At the DD-PBE0 on HSE06 geometries level, the point defect Cr_Si in β-Si3N4 (charge -2, spin 2, about Cs symmetry, nucleus: N with 2 Si at 1.65 to 1.66 Å and 1 Cr at 1.94 Å, 1.94 Å from the atom with the most spin) (remark: the sign means little, as η is near 1) shows a CQ(¹⁴N) of 1.40 MHz.
At the r2SCAN on HSE06 geometries level, a Va_Al-Va_N pair in wurtzite AlN in P6_3mc (charge -1, spin 1/2, about Cs symmetry, nucleus: N with 4 Al at 1.85 to 1.91 Å, 1.85 Å from the atom with the most spin, mean of 2 alike, the lower in isotropic coupling's size of 2 such) shows a CQ(¹⁴N) of 0.51 MHz and a site spin magnetisation (Voronoi-cell integration) of 0.026 electrons.
According to HSE06, Fe on Si's site in Si2N2O in Cmc21 (charge -1, spin 5/2, about C1 symmetry, nucleus: N with 2 Si at 1.67 to 1.68 Å and 1 Fe at 1.89 Å, 1.89 Å from the atom with the most spin) (remark: the sign means little, as η is near 1) has a CQ(¹⁴N) of -1.15 MHz and an asymmetry parameter η of 0.91.
At the r2SCAN on HSE06 geometries level, the point defect As_Ga in wurtzite GaN in P6_3mc (charge +1, spin 1/2, about C3v symmetry, nucleus: N with 3 Ga at 1.93 Å and 1 As at 2.16 Å, with the most spin) (remark: this charge is never the stable one) shows a CQ(¹⁴N) of 1.07 MHz and a site spin magnetisation (Voronoi-cell integration) of 0.336 electrons.
At the r2SCAN on HSE06 geometries level, the point defect B_i in c-BN (charge +2, spin 1/2, about C3v symmetry, nucleus: N with 4 B at 1.54 to 1.58 Å, 3.54 Å from the atom with the most spin, mean of 3 alike) (remark: this charge is never the stable one) shows a CQ(¹⁴N) of 0.20 MHz and a site spin magnetisation (Voronoi-cell integration) of 0.004 electrons.